Task: estimate the rev-vdW-DF2 result for SnGeS2 [P21/m].
Answer: energy of formation -0.43 eV per atom

Q: What does PBE give for IrBe2B2 [I4/mmm]?
A: The energy of formation is 0.11 eV per atom.

Task: estimate the r2SCAN result for CaW2Al4 [I4/mmm, No. 139].
Answer: energy of formation -0.19 eV per atom

Task: estimate the r2SCAN+rVV10 result for PbSnS2 [Pmc21].
Answer: energy of formation -0.60 eV per atom

Q: What does r2SCAN give for InOCl [Pmmn, No. 59]?
A: The energy of formation is -1.66 eV per atom.

Task: estimate the r2SCAN+rVV10 result for CdP2O6 [C2/c, No. 15].
Answer: energy of formation -2.15 eV per atom

Task: estimate the r2SCAN result for MgCuSn [F-43m, No. 216].
Answer: energy of formation -0.19 eV per atom

In the lab, LaMg (Pm-3m) shows a formation enthalpy of -24.3 kJ/mol (298 K).
Q: What does PBE give for B2 LaMg [Pm-3m]?
A: The energy of formation is -0.12 eV per atom.

Q: What does r2SCAN give for Hf2ON2 [Iba2]?
A: The energy of formation is -2.48 eV per atom.

Q: What does PBEsol give for Tl2HgSnTe4 [I-42m, No. 121]?
A: The energy of formation is -0.20 eV per atom.

Task: estimate the PBEsol result for DyFeNiSi2 [I-4m2, No. 119].
Answer: energy of formation -0.83 eV per atom

Q: What does r2SCAN give for Zr5Al2Si [Cmcm, No. 63]?
A: The energy of formation is -0.56 eV per atom.

Q: What does r2SCAN give for U2PtC2 [I4/mmm, No. 139]?
A: The energy of formation is -0.49 eV per atom.

Q: What does r2SCAN give for RbIr2B2 [I4/mmm]?
A: The energy of formation is -0.32 eV per atom.

Task: estimate the r2SCAN result for RbNaMg2H6 [Fm-3m].
Answer: energy of formation -0.30 eV per atom

Task: estimate the r2SCAN result for Pr2Ir3Ge5 [Ibam] (no spin).
Answer: energy of formation -0.81 eV per atom

Task: estimate the PBE result for LiCaHf2Sn2 [P-4m2, No. 115].
Answer: energy of formation -0.20 eV per atom

Task: estimate the PBE result for Ba2Rh9B6 [P6/mmm, No. 191].
Answer: energy of formation -0.46 eV per atom

Task: estimate the r2SCAN result for Zr2Au [I4/mmm, No. 139].
Answer: energy of formation -0.45 eV per atom

Q: What does r2SCAN+rVV10 give for RbCuTe [P63/mmc, No. 194]?
A: The energy of formation is -0.68 eV per atom.

When ThRu (orthorhombic, Cmcm) is measured, the formation enthalpy is -121.8 kJ/mol (298 K).
Q: What does r2SCAN+rVV10 give for ThRu [Pm-3m, No. 221]?
A: The energy of formation is -0.32 eV per atom.

Q: What does r2SCAN+rVV10 give for HfV2N [P4/nmm, No. 129]?
A: The energy of formation is -1.03 eV per atom.

Q: What does r2SCAN give for SrLaAl6 [P-6m2, No. 187]?
A: The energy of formation is -0.33 eV per atom.

Task: estimate the r2SCAN result for CuBSeS [Pna21, No. 33].
Answer: energy of formation -0.30 eV per atom